DFT results

According to r²SCAN+rVV10 on rev-vdW-DF2 geometries, an ordered monolayer of the thiol C10H5F17S (R-SH → RS* + ½ H2, R = 1H,1H,2H,2H-perfluorodecyl) on bare CoSi2(111), ending in a Si-Co-Si trilayer (remark: not checked against measurements; a small difference, which magnifies errors) has a reaction energy per added molecule (on going from 2.34 to 2.73 per nm², negative if favourable) of -2.3 eV and a reaction energy per added molecule (on going from 2.73 to 3.28 per nm², negative if favourable) of -2.3 eV. At the r²SCAN+rVV10 level, one N2 molecule in Zr2Al2O7 glass (at rest in the lowest-energy site of one cell, centered 1.86 Å from the nearest atom of the pristine glass, shortest contact N–O 2.28 Å) (remark: a learned potential made the glass; for the intact gas, which may also react with the glass) shows a Bader charge of the molecule of -0.23 e, a bond length in the molecule of 1.129 Å, a largest displacement of an atom of the glass of 0.61 Å and a strain energy of the glass of 0.88 eV.